Calculated properties

| formula | system | functional | remark | log10 of the uptake rate ratio of Ru(0001) to SiO<sub>2</sub> at 250 °C | log10 of the uptake rate ratio of Ru(0001) to SiO<sub>2</sub> at 400 °C | log10 of the uptake rate ratio of Ru(0001) to SiO<sub>2</sub> at 550 °C |
|---|---|---|---|---|---|---|
| bare Ru(0001) versus amorphous SiO2 with 4.1 OH per nm² | initial uptake of MoCl5 after the inhibitor acetylacetone (enol) (100 Pa; a full layer wherever it stays), precursor at 10 Pa | transition-state theory on r²SCAN+rVV10 (no better than guessing on published processes) | this method missed its lab check on sticking probabilities; first steps on ideal surfaces, not a film's selectivity; one patch of a glass that a learned potential made; the slab has a lower form; this approach missed its lab check on selectivity; uptake on Ru(0001) is rough; uptake on SiO2 may be too low | 1.0 | 1.8 | 2.2 |